We ran AM05 on D022 NbPd3 in I4/mmm and found that its density of states within about 0.2 eV of the Fermi energy is 0.463 states/eV per atom and its mean Fermi speed is 4.598 10⁵ m/s.